DFT results

A B_N center (site 4 of 4) in Ta3Nb4N7 in I4/mmm (x_B = 7.14%) was studied in r2SCAN, where its density of states within about 0.4 eV of the Fermi level equals 0.385 states/eV per atom. Al3BNAs2P in Cm was studied in PET-OMat-S (machine-learned potential), where its volume equals 16.9 Å³/atom. Bi3Sb3S2Te7 in P1 was studied in r2SCAN+D3(BJ), where its volume equals 32.3 Å³/atom. Within HSE06, a (100)-oriented C11b molybdenum digermanide surface (6.6 Å thin film) (remark: doubtful: it includes the strain energy of another functional's geometry) is found to have a surface energy of 2.35 J/m2. Within HSE06, a sheet of Mo2STe3 in C2/m (2 layers) is found to have an electron affinity of 3.59 eV. Within PET-OMat-S+D3(BJ) (machine-learned potential), a Sc_Zr center in Hf2ZrS4Se2 in P1 (1-in-4 replacement) is found to have a substitution energy of 0.02 eV. a (001)-oriented NaErCl4 surface in P2/c (10.2 Å thin film) was studied in PBEsol, where its electron affinity equals 7.08 eV. Mn12AlGa3 in Im-3m was studied in PBEsol, where its energy of mixing from Mn3Ga and Mn3Al in the Pm-3m structure equals 0.957 meV/atom. Within r2SCAN+rVV10, IrNi3CuAl5 in P4mm is found to have a density of states within about 0.2 eV of the Fermi level of 0.320 states/eV per atom. Cr2CoNi5 in I4/mmm was studied in PBEsol (remark: doubtful), where its Poisson's ratio (Hill average) equals 0.275, its longitudinal speed of sound in a polycrystal equals 6.596 km/s, its transverse speed of sound in a polycrystal equals 3.677 km/s and its elastic Debye temperature equals 554.6 K. a (100)-oriented TiCoGe2 surface in P4/nmm (7.4 Å thin film) was studied in PBEsol, where its work function equals 4.37 eV. Within PBEsol, PdCuIn4 in P4/mmm (remark: doubtful) is found to have an elastic Debye temperature of 239.9 K.